At the PBEsol+DMFT level, IrMn5 (No. 65) shows a largest screened d-shell local moment in the paramagnetic phase of 3.497 μB and a largest unscreened (instantaneous) d-shell local moment of 3.676 μB.